| Compound | Space group | Case | expt. | Method | Remark | Result |
|---|---|---|---|---|---|---|
| cubic TaPtGa | No. 216 | - | - | LDA | without LO-TO splitting | top zone-centre optical mode 206 cm⁻¹ |
| trigonal CrCdInF6 | No. 149 | - | - | HSE06 | - | calculated E_gap 4.28 eV |
| BaNiF6 | R-3m | +1% uniaxial strain along [1-100] | - | optB88-vdW | - | strain energy 0.301 meV atom⁻¹; uniaxial stress (tension positive) 0.709 GPa |
| orthorhombic LaLuO3 | - | +1% biaxial strain in the (001) plane | unstrained LaLuO3 (perovskite, Pnma): static permittivity = 22 (single crystal) | r²SCAN | - | static relative permittivity 32.4 |
| B3Al4P3As4 | R3m | - | - | r²SCAN | - | ΔHf -0.24 eV per atom |
| tetragonal AgAuAl2 | No. 99 | - | - | HSE06 | doubtful: the cell and its end members may not have kept one structure | energy of mixing ΔE_mix (reference states: AuAl and AgAl, both in space group P4/nmm) 6.148 meV atom⁻¹ |
| cubic Sc2IrAg | No. 225 | on the lattice of Sc2IrCu | - | r²SCAN | - | mean nearest-neighbour distance 2.794 Å; average nearest-neighbor distance at the 8-coordinate Ag site 2.794 Å |
| BaHfPb2O6 | P4mm | - | - | LDA | - | calculated lowest direct bandgap 1.171 eV |
| Al2B | P-3m1 | - | - | r²SCAN+D3(BJ) | - | calculated E_gap 0.00 eV |
| In2S2Te | Immm | - | - | PBEsol | - | average DOS within approximately ±0.2 eV of the Fermi level 0.258 states/eV per atom; Hill shear modulus 19.07 GPa; Young's modulus (Voigt–Reuss–Hill average) 49.48 GPa; Voigt-Reuss-Hill Poisson ratio ν_VRH 0.297; polycrystalline P-wave velocity 3.559 km s⁻¹; transverse acoustic velocity vT in polycrystalline form 1.911 km s⁻¹ |
| SrAlF6 | Fm-3m | +3.6% biaxial strain in the (001) plane | - | OFR2 | - | atomic volume 19.6 Å^3/atom |
| cubic YLaPdCu | No. 216 | - | - | HISS | - | calculated E_gap 0.00 eV |